DFT results

compound; space group; functional; result; experiment
Cs3Bi; Fm-3m; DFT-HSE06; "calculated smallest valence-to-conduction band separation at the same k-point 1.12 eV; crystallographic density Dx 4.84 g cm⁻³"; density 4.92 g/cm³ (β)
MgHfN2; R-3m, no. 166; DFT-r2SCAN; r2SCAN electronic dielectric constant 7.16; -